DFT results

Q: What does transition-state theory on rev-vdW-DF2//r²SCAN+rVV10 (no better than guessing on published processes) give for the initial uptake of tetrakis(ethylmethylamido)hafnium with no inhibitor on TiSi<sub>2</sub>(001) (C54, bare) vs. SiO<sub>2</sub> (amorphous, 4.1 OH/nm²) (precursor pressure at the surface 10 Pa) (remark: this method missed its lab check on sticking probabilities; first steps on ideal surfaces, not a film's selectivity; one patch of a glass that a learned potential made; the slab has a lower form; this approach missed its lab check on selectivity; uptake on SiO2 may be too high; uptake on TiSi2(001) may be too high)?
A: The log10 of the uptake rate on TiSi2(001) over that on SiO2 (150 °C) is 0.0, the log10 of the uptake rate on TiSi2(001) over that on SiO2 (250 °C) is 0.0 and the log10 of the uptake rate on TiSi2(001) over that on SiO2 (350 °C) is 0.0.